Relaxed structures from a DFT study of MoCl3 adsorbed on Si-terminated Mo3Si(110) precovered with 17.7 Si per nm²

They can include metastable forms and reference structures, such as a clean host or a free molecule. Learned potentials proposed many of the starting structures, and made any amorphous part.

A slab (Cl3Mo49Si48), relaxed in rev-vdW-DF2 with the first 32 atoms held:
100
Lattice="11.9807 0 0 -3.9936 11.2955 0 0 0 25" pbc="T T F"
Si 5.99 0 6
Si 9.984 1.412 6
Si 1.997 2.824 6
Si 5.99 4.236 6
Si -1.997 5.648 6
Si 1.997 7.06 6
Si 5.99 8.472 6
Si -1.997 9.884 6
Mo 0.499 0.706 6.865
Mo 3.494 0.706 6.865
Mo -0.499 3.53 6.865
Mo 8.486 3.53 6.865
Mo 4.493 6.354 6.865
Mo 7.488 6.354 6.865
Mo 0.499 9.178 6.865
Mo 3.494 9.178 6.865
Mo 7.987 0.706 7.729
Mo 5.99 2.118 7.729
Mo 3.994 3.53 7.729
Mo 1.997 4.942 7.729
Mo 0 6.354 7.729
Mo -1.997 7.766 7.729
Mo 7.987 9.178 7.729
Mo 5.99 10.589 7.729
Mo 1.498 2.118 8.594
Mo 10.483 2.118 8.594
Mo 6.489 4.942 8.594
Mo 9.485 4.942 8.594
Mo 2.496 7.766 8.594
Mo 5.491 7.766 8.594
Mo -1.498 10.589 8.594
Mo 1.498 10.589 8.594
Si 0.002 8.489 9.436
Si 3.986 9.863 9.438
Si 0.003 0.011 9.475
Si 3.974 1.395 9.464
Si 7.992 2.836 9.47
Si -0.004 4.227 9.467
Si 4.013 5.65 9.463
Si 7.96 7.042 9.474
Mo 9.449 0.666 10.293
Mo 6.522 0.751 10.298
Mo 5.462 3.462 10.291
Mo 2.54 3.568 10.309
Mo 1.461 6.299 10.287
Mo -1.481 6.407 10.284
Mo -2.549 9.142 10.287
Mo 6.506 9.21 10.315
Mo 1.974 9.189 11.13
Mo 1.971 0.697 11.222
Mo -0.001 2.14 11.196
Mo 9.992 3.565 11.166
Mo 8.006 4.951 11.178
Mo 5.968 6.361 11.24
Mo 3.96 7.737 11.173
Mo -0.006 10.607 11.175
Mo -0.452 7.856 12.072
Mo 4.425 10.438 12.076
Mo 4.418 2.026 12.225
Mo 7.604 2.137 12.239
Mo 0.444 4.897 12.196
Mo 3.521 5.04 12.195
Mo 8.408 7.753 12.162
Mo 7.508 10.651 12.242
Si 5.945 4.109 12.639
Si 6.087 0.077 12.73
Si 9.932 1.269 12.718
Si 2.007 2.948 12.733
Si -1.905 5.852 12.737
Si 1.88 7.047 12.657
Si -1.991 9.736 12.701
Si 6.006 8.466 12.775
Si -0.823 3.149 13.549
Si 7.542 5.874 13.542
Si 0.814 9.529 13.529
Si 3.252 0.36 13.624
Si 0.64 1.079 13.618
Si 3.377 8.818 13.592
Si 8.797 3.68 13.749
Si 4.988 6.31 13.803
Si 5.897 10.451 14.337
Si 8.061 0.621 14.386
Si 5.974 2.151 14.378
Si 3.735 3.399 14.411
Si 8.371 9.559 14.44
Si 2.455 5.631 14.479
Si -0.448 8.014 14.801
Si 0.485 4.486 14.967
Si 6.01 4.472 15.141
Si 7.788 7.464 15.296
Si 5.454 8.237 15.293
Si 1.953 11.176 15.338
Si 1.695 2.394 15.399
Si 2.023 7.96 15.421
Si -1.459 10.182 15.431
Si -1.291 5.915 15.506
Mo 8.396 5.078 15.748
Cl 8.84 2.734 16.511
Cl 6.336 4.882 17.331
Cl -1.823 5.804 17.64

A slab (Cl3Mo49Si48), relaxed in rev-vdW-DF2 with the first 32 atoms held:
100
Lattice="11.9807 0 0 -3.9936 11.2955 0 0 0 25" pbc="T T F"
Si 5.99 0 6
Si 9.984 1.412 6
Si 1.997 2.824 6
Si 5.99 4.236 6
Si -1.997 5.648 6
Si 1.997 7.06 6
Si 5.99 8.472 6
Si -1.997 9.884 6
Mo 0.499 0.706 6.865
Mo 3.494 0.706 6.865
Mo -0.499 3.53 6.865
Mo 8.486 3.53 6.865
Mo 4.493 6.354 6.865
Mo 7.488 6.354 6.865
Mo 0.499 9.178 6.865
Mo 3.494 9.178 6.865
Mo 7.987 0.706 7.729
Mo 5.99 2.118 7.729
Mo 3.994 3.53 7.729
Mo 1.997 4.942 7.729
Mo 0 6.354 7.729
Mo -1.997 7.766 7.729
Mo 7.987 9.178 7.729
Mo 5.99 10.589 7.729
Mo 1.498 2.118 8.594
Mo 10.483 2.118 8.594
Mo 6.489 4.942 8.594
Mo 9.485 4.942 8.594
Mo 2.496 7.766 8.594
Mo 5.491 7.766 8.594
Mo -1.498 10.589 8.594
Mo 1.498 10.589 8.594
Si -0.009 4.238 9.447
Si 0.006 0.012 9.469
Si 3.988 1.392 9.461
Si 7.987 2.844 9.48
Si 4.007 5.657 9.454
Si 7.971 7.041 9.464
Si -0.002 8.472 9.459
Si 3.975 9.857 9.457
Mo 9.431 0.678 10.292
Mo 6.529 0.758 10.3
Mo 5.473 3.466 10.3
Mo 2.54 3.568 10.274
Mo 1.469 6.322 10.309
Mo -1.504 6.396 10.314
Mo -2.546 9.139 10.279
Mo 6.518 9.225 10.297
Mo 1.982 0.716 11.208
Mo -0.017 2.146 11.163
Mo 9.963 3.562 11.161
Mo 7.98 4.96 11.213
Mo 5.979 6.37 11.169
Mo 3.964 7.726 11.201
Mo 1.97 9.135 11.178
Mo -0.013 10.587 11.167
Mo 0.375 4.851 12.092
Mo -0.451 7.798 12.135
Mo 4.429 10.466 12.081
Mo 4.437 2.012 12.199
Mo 3.546 5.012 12.155
Mo 8.41 7.75 12.158
Mo 7.524 10.711 12.206
Mo 7.561 2.15 12.352
Si 6.087 0.048 12.702
Si 9.934 1.316 12.702
Si 2.024 2.98 12.683
Si 5.885 4.152 12.686
Si 6.054 8.561 12.728
Si -1.982 9.713 12.679
Si 1.86 6.84 12.827
Si -1.972 5.832 12.868
Si 0.857 9.467 13.497
Si 3.29 0.326 13.588
Si 0.763 1.074 13.6
Si -0.677 3.129 13.585
Si 7.392 5.938 13.562
Si 4.943 6.574 13.628
Si 3.361 8.785 13.568
Si 8.97 3.639 13.701
Si 5.916 10.483 14.325
Si 8.047 0.585 14.399
Si 3.692 3.439 14.404
Si 8.375 9.748 14.431
Si 5.676 1.931 14.48
Si 0.853 4.711 14.644
Si 3.03 5.774 14.864
Si -0.469 8.155 14.866
Si 6.632 3.979 14.994
Si 8.004 7.573 15.136
Si 5.643 8.256 15.287
Si 1.986 11.004 15.292
Si 1.608 2.513 15.405
Si -0.956 5.934 15.436
Si -1.484 10.316 15.476
Mo 8.696 5.186 15.601
Si 2.014 8.488 15.582
Cl 9.071 2.897 16.589
Cl 6.426 5.013 16.952
Cl -1.645 5.946 17.536

A slab (Cl3Mo49Si48), relaxed in rev-vdW-DF2 with the first 32 atoms held:
100
Lattice="11.9807 0 0 -3.9936 11.2955 0 0 0 25" pbc="T T F"
Si 5.99 0 6
Si 9.984 1.412 6
Si 1.997 2.824 6
Si 5.99 4.236 6
Si -1.997 5.648 6
Si 1.997 7.06 6
Si 5.99 8.472 6
Si -1.997 9.884 6
Mo 0.499 0.706 6.865
Mo 3.494 0.706 6.865
Mo -0.499 3.53 6.865
Mo 8.486 3.53 6.865
Mo 4.493 6.354 6.865
Mo 7.488 6.354 6.865
Mo 0.499 9.178 6.865
Mo 3.494 9.178 6.865
Mo 7.987 0.706 7.729
Mo 5.99 2.118 7.729
Mo 3.994 3.53 7.729
Mo 1.997 4.942 7.729
Mo 0 6.354 7.729
Mo -1.997 7.766 7.729
Mo 7.987 9.178 7.729
Mo 5.99 10.589 7.729
Mo 1.498 2.118 8.594
Mo 10.483 2.118 8.594
Mo 6.489 4.942 8.594
Mo 9.485 4.942 8.594
Mo 2.496 7.766 8.594
Mo 5.491 7.766 8.594
Mo -1.498 10.589 8.594
Mo 1.498 10.589 8.594
Si -0.003 4.227 9.416
Si 3.975 9.863 9.443
Si 0.004 0.003 9.468
Si 3.974 1.385 9.476
Si 7.972 2.831 9.45
Si 4.008 5.636 9.457
Si 7.973 7.05 9.461
Si -0.002 8.485 9.45
Mo 9.439 0.665 10.276
Mo 6.519 0.76 10.321
Mo 5.463 3.468 10.302
Mo 2.56 3.57 10.31
Mo 1.485 6.302 10.272
Mo -1.475 6.427 10.301
Mo -2.555 9.13 10.323
Mo 6.533 9.209 10.325
Mo -0.016 2.127 11.148
Mo 9.947 3.533 11.083
Mo 3.96 7.725 11.131
Mo 1.955 0.684 11.227
Mo 7.97 4.952 11.173
Mo 5.963 6.362 11.182
Mo 1.951 9.139 11.183
Mo -0.029 10.571 11.204
Mo 0.436 4.813 12.005
Mo 4.454 10.461 12.051
Mo 4.416 2.023 12.223
Mo 8.399 7.685 12.229
Mo -0.464 7.768 12.186
Mo 7.637 2.194 12.345
Mo 3.608 5.048 12.28
Mo 7.507 10.68 12.266
Si 6.096 0.065 12.719
Si 9.961 1.323 12.688
Si 1.998 2.957 12.709
Si 5.94 4.103 12.659
Si -1.954 5.656 12.657
Si 1.856 6.882 12.708
Si 5.982 8.449 12.735
Si -2.011 9.713 12.745
Si 3.324 8.814 13.444
Si -0.874 3.32 13.537
Si 0.762 9.55 13.515
Si 3.244 0.399 13.586
Si 0.551 1.199 13.638
Si 7.6 5.623 13.708
Si 5.152 6.283 13.854
Si 8.842 3.556 14.2
Si 8.054 0.5 14.323
Si 5.956 2.129 14.373
Si 3.661 3.46 14.391
Si 5.934 10.396 14.368
Si 8.338 9.657 14.52
Si 0.636 4.84 14.691
Si 2.781 5.996 14.742
Si -1.102 6.547 14.714
Si 8.57 7.365 15.004
Si 5.272 8.241 15.332
Si 1.988 11.103 15.307
Si 1.519 2.634 15.393
Si -0.032 8.492 15.425
Si -1.558 10.472 15.448
Si 2.729 8.424 15.688
Si 5.526 3.981 15.823
Mo 6.588 6.256 15.975
Cl 8.836 3.105 16.315
Cl 5.038 3.121 17.679
Cl 6.84 6.549 18.217

A slab (Cl3Mo49Si48), relaxed in rev-vdW-DF2 with the first 32 atoms held:
100
Lattice="11.9807 0 0 -3.9936 11.2955 0 0 0 25" pbc="T T F"
Si 5.99 0 6
Si 9.984 1.412 6
Si 1.997 2.824 6
Si 5.99 4.236 6
Si -1.997 5.648 6
Si 1.997 7.06 6
Si 5.99 8.472 6
Si -1.997 9.884 6
Mo 0.499 0.706 6.865
Mo 3.494 0.706 6.865
Mo -0.499 3.53 6.865
Mo 8.486 3.53 6.865
Mo 4.493 6.354 6.865
Mo 7.488 6.354 6.865
Mo 0.499 9.178 6.865
Mo 3.494 9.178 6.865
Mo 7.987 0.706 7.729
Mo 5.99 2.118 7.729
Mo 3.994 3.53 7.729
Mo 1.997 4.942 7.729
Mo 0 6.354 7.729
Mo -1.997 7.766 7.729
Mo 7.987 9.178 7.729
Mo 5.99 10.589 7.729
Mo 1.498 2.118 8.594
Mo 10.483 2.118 8.594
Mo 6.489 4.942 8.594
Mo 9.485 4.942 8.594
Mo 2.496 7.766 8.594
Mo 5.491 7.766 8.594
Mo -1.498 10.589 8.594
Mo 1.498 10.589 8.594
Si 0.002 8.489 9.436
Si 3.986 9.863 9.438
Si 0.003 0.011 9.475
Si 3.974 1.395 9.464
Si 7.992 2.836 9.47
Si -0.004 4.228 9.467
Si 4.013 5.649 9.462
Si 7.96 7.042 9.474
Mo 9.45 0.666 10.293
Mo 6.522 0.751 10.298
Mo 5.461 3.463 10.291
Mo 2.54 3.568 10.31
Mo 1.461 6.3 10.287
Mo -1.48 6.407 10.284
Mo -2.549 9.142 10.287
Mo 6.507 9.21 10.315
Mo 1.976 9.19 11.13
Mo 1.971 0.696 11.222
Mo -0.001 2.14 11.196
Mo 9.992 3.566 11.167
Mo 8.006 4.951 11.178
Mo 5.968 6.361 11.239
Mo 3.961 7.737 11.172
Mo -0.005 10.608 11.175
Mo -0.45 7.858 12.071
Mo 4.425 10.439 12.077
Mo 4.418 2.026 12.225
Mo 7.604 2.138 12.237
Mo 0.445 4.898 12.196
Mo 3.52 5.041 12.194
Mo 8.409 7.752 12.162
Mo 7.508 10.651 12.242
Si 5.945 4.109 12.64
Si 6.087 0.078 12.73
Si 9.933 1.269 12.718
Si 2.007 2.947 12.735
Si -1.904 5.853 12.734
Si 1.882 7.048 12.658
Si -1.991 9.736 12.701
Si 6.006 8.467 12.774
Si -0.821 3.148 13.548
Si 7.543 5.874 13.545
Si 0.813 9.532 13.529
Si 3.248 0.361 13.623
Si 0.642 1.078 13.618
Si 3.377 8.818 13.593
Si 8.8 3.681 13.748
Si 4.988 6.312 13.799
Si 5.9 10.453 14.338
Si 8.064 0.624 14.386
Si 5.973 2.147 14.376
Si 3.738 3.402 14.411
Si 8.371 9.554 14.44
Si 2.451 5.625 14.477
Si -0.448 8.01 14.798
Si 0.48 4.485 14.969
Si 6.01 4.469 15.141
Si 7.785 7.461 15.301
Si 5.452 8.238 15.29
Si 1.961 11.171 15.338
Si 1.697 2.396 15.396
Si 2.022 7.951 15.418
Si -1.458 10.179 15.429
Si -1.297 5.915 15.508
Mo 8.391 5.072 15.751
Cl 8.836 2.726 16.511
Cl 6.328 4.88 17.334
Cl -1.821 5.808 17.643

A slab (Cl3Mo49Si48), relaxed in rev-vdW-DF2 with the first 32 atoms held:
100
Lattice="11.9807 0 0 -3.9936 11.2955 0 0 0 25" pbc="T T F"
Si 5.99 0 6
Si 9.984 1.412 6
Si 1.997 2.824 6
Si 5.99 4.236 6
Si -1.997 5.648 6
Si 1.997 7.06 6
Si 5.99 8.472 6
Si -1.997 9.884 6
Mo 0.499 0.706 6.865
Mo 3.494 0.706 6.865
Mo -0.499 3.53 6.865
Mo 8.486 3.53 6.865
Mo 4.493 6.354 6.865
Mo 7.488 6.354 6.865
Mo 0.499 9.178 6.865
Mo 3.494 9.178 6.865
Mo 7.987 0.706 7.729
Mo 5.99 2.118 7.729
Mo 3.994 3.53 7.729
Mo 1.997 4.942 7.729
Mo 0 6.354 7.729
Mo -1.997 7.766 7.729
Mo 7.987 9.178 7.729
Mo 5.99 10.589 7.729
Mo 1.498 2.118 8.594
Mo 10.483 2.118 8.594
Mo 6.489 4.942 8.594
Mo 9.485 4.942 8.594
Mo 2.496 7.766 8.594
Mo 5.491 7.766 8.594
Mo -1.498 10.589 8.594
Mo 1.498 10.589 8.594
Si 7.992 2.84 9.45
Si -0.002 8.471 9.43
Si 3.994 9.868 9.427
Si 0.007 0.015 9.47
Si 3.972 1.409 9.456
Si 0.004 4.22 9.453
Si 4.003 5.648 9.482
Si 7.975 7.065 9.466
Mo 9.465 0.684 10.317
Mo 6.515 0.765 10.277
Mo 5.455 3.48 10.298
Mo 2.532 3.565 10.333
Mo 1.467 6.276 10.287
Mo -1.468 6.393 10.296
Mo -2.53 9.146 10.291
Mo 6.5 9.209 10.308
Mo 10.007 3.553 11.125
Mo 8.024 4.969 11.132
Mo 1.978 9.171 11.112
Mo -0.007 10.603 11.133
Mo 1.982 0.709 11.236
Mo -0.013 2.133 11.198
Mo 5.986 6.355 11.247
Mo 3.964 7.717 11.209
Mo 4.385 10.442 12.035
Mo 7.553 2.225 12.116
Mo -0.436 7.888 12.064
Mo 7.58 10.671 12.122
Mo 4.419 2.001 12.191
Mo 0.468 4.858 12.169
Mo 8.451 7.712 12.169
Mo 3.572 4.979 12.264
Si 6.121 0.101 12.671
Si 5.907 4.113 12.715
Si 1.836 7.005 12.676
Si -2.009 9.764 12.741
Si 2.011 2.896 12.791
Si -1.812 5.876 12.812
Si 6.102 8.62 12.773
Si 9.746 1.058 12.913
Si -0.97 3.05 13.544
Si 8.757 4.018 13.465
Si 7.218 6.011 13.479
Si 0.853 9.59 13.498
Si 3.335 0.311 13.636
Si 0.515 1.077 13.633
Si 3.335 8.784 13.571
Si 4.713 6.666 13.723
Si 6.032 2.003 14.301
Si 8.136 9.652 14.441
Si 3.86 3.322 14.453
Si 2.351 5.489 14.462
Si 4.421 10.913 14.564
Si -0.372 8.024 14.747
Si 0.288 4.455 14.919
Si 8.559 7.325 14.896
Mo 8.711 2.135 15.013
Si 6.863 4.18 15.164
Si 5.904 9.09 15.185
Si -1.573 10.124 15.333
Si 1.646 2.388 15.364
Si 2.073 7.788 15.395
Si -1.409 6.059 15.553
Si 6.22 6.648 15.712
Si 6.432 0.214 15.81
Cl 10.568 1.497 16.389
Cl 7.501 1.638 17.24
Cl -1.618 5.986 17.645
